## monoclinic HfO2 in P21/c, interstitial Co, charge -1
DFT (r2SCAN) results
q_Bader(Hf) averaged over 2 atoms 2.7 Å from the defect center: 2.51 e
mean Bader charge on the 2 O atoms in the lower-valued of 2 groups at 2.9 Å from the defect centre: -1.33 e
Bader charge of one O atom 2.9 Å from the defect center (higher value of the 2 types at that distance): -1.29 e
Bader atomic charge at a single Hf site (distance to defect centre: 2.9 Å): 2.62 e
Bader atomic charge at a single O site (distance to defect centre: 3.0 Å): -1.35 e
Bader atomic charge at a single O site (distance to defect centre: 3.1 Å): -1.30 e